{"formula": "Au at the Σ5 (001) twist grain boundary in bcc Mo", "case": "one solute atom per 0.99 nm²", "xc": "DFT-r2SCAN", "remark": "only its sign was checked against measurements", "solute-induced change in the work of separation per solute atom in the Rice-Wang model, solute staying where cleavage leaves it (negative = embrittling) [eV]": -1.27, "change in work of separation per unit area (solute left in its as-cleaved position) [J/m²]": -0.20}
{"formula": "Ti substituting for Al at the Σ9 (221)[1-10] symmetric tilt grain boundary in CsCl-type RuAl", "case": "one solute atom per 0.80 nm²", "xc": "DFT-PBEsol", "remark": "not checked against measurements; the fracture surfaces are metastable", "Rice-Wang ΔW_sep per solute, most favorable free-surface site on either side of the fracture (< 0 embrittling) [eV]": -0.07}
{"formula": "C substituting for N at the (11-21) twin boundary in WC-type TaN", "case": "one solute atom per 0.66 nm²", "xc": "DFT-PBEsol", "remark": "not checked against measurements", "Rice-Wang ΔW_sep per solute, most favorable free-surface site on either side of the fracture (< 0 embrittling) [eV]": -0.26}
{"formula": "Ta at the Σ9 (114)[1-10] symmetric tilt grain boundary in fcc Cu", "case": "one solute atom per 1.08 nm²", "xc": "DFT-r2SCAN", "remark": "only its sign was checked against measurements", "solute-induced change in the work of separation per solute atom in the Rice-Wang model, solute staying where cleavage leaves it (negative = embrittling) [eV]": 0.56, "change in work of separation per unit area (solute left in its as-cleaved position) [J/m²]": 0.08}
{"formula": "aluminum at the coincidence-lattice interface between Ru(0001) and the O-terminated (0001) face of α-quartz SiO2", "case": "0.82 nm² of interface per solute atom, surface cell ratio 13:4, relative rotation 13.9°, residual SiO2 strain -0.9% / -0.9%", "xc": "RPBE", "remark": "the same calculation in r2SCAN missed its lab check; an idealized interface, with no sites tried inside the SiO2; may depend strongly on the coverage; the fracture surfaces are metastable; the bare oxygen-rich face may have a lower form", "solute-induced change in the work of separation per solute atom in the Rice-Wang model, solute on the Ru side after fracture (negative = embrittling) [eV]": 1.46}
{"formula": "N solute atom at a CSL interface of Mo(110) and Ti(0001)", "case": "A = 1.05 nm² per solute, coincidence lattice of 15:14 surface meshes, azimuthal rotation 0.4°, Ti strained by 1.4% and -0.6%", "xc": "RPBE", "remark": "the same calculation in r2SCAN missed its lab check; an idealized interface, with no sites tried inside the Ti; the partner has distorted; the host has moments that may be an artifact", "solute-induced change in the work of separation per solute atom in the Rice-Wang model, solute on the Ti side after fracture (negative = embrittling) [eV]": 0.00}